Computed values

formula  symmetry  system  method  density of states within about 0.4 eV of the Fermi energy [states/eV per atom]
tetragonal Cr2B  -  -  r2SCAN meta-GGA  0.745
lanthanum rhodium germanide (La2Rh3Ge)  P63/mmc  V_Ge (q = 0) center, 36-atom supercell  HSE06 hybrid DFT  0.477
calcium iridium copper nitride (Ca2IrCuN)  P4/mmm  B_i (q = 0) center, 30-atom supercell  DFT (PBEsol)  0.329
intermetallic ZrPtIn5  P4/mmm  -  HSE06 hybrid DFT  0.370